With r²SCAN, we obtain for Pd$_{2}$Pt$_{3}$Cu in P$\bar{3}$m1 a net magnetic moment μ of 0.18 μB per atom.
With r²SCAN, we obtain for NpPd$_{2}$Si$_{2}$ in I4/mmm a net magnetic moment μ of 0.00 μB per atom.
Calculations on BiMgCoO$_{5}$ in P2$_{1}$/c with r2SCAN+U yield a net magnetic moment μ of 0.00 μB per atom.
Calculations on ZrNb$_{5}$Ru$_{6}$ in P2/m with r²SCAN yield a net magnetic moment μ of 0.00 μB per atom.